First-principles data

TlCdF3 [Pm-3m] was studied in r²SCAN, where its atomic volume equals 17 Å^3/atom. Within r²SCAN, the cerium cobalt germanide Ce3Co2Ge2 [Immm, no. 71] is found to have an atomic volume of 21 Å^3/atom. intermetallic UZrCo2 [Fm-3m, no. 225] was studied in r²SCAN, where its maximum on-site magnetic moment equals 2.24 μB, its saturation magnetization equals 0.15 T, its absolute spin polarisation at the Fermi level equals 40 % and its energy advantage of parallel spin alignment over the best alternative arrangement equals -94 meV per magnetic atom. V2Ba2NaKO8 [P-3m1, no. 164] was studied in r²SCAN, where its calculated E_gap equals 4.2 eV.